We ran r²SCAN+rVV10 on C$_{18}$H$_{14}$N$_2$O$_4$Zn in #15 and found that its incompressibility is 8 GPa.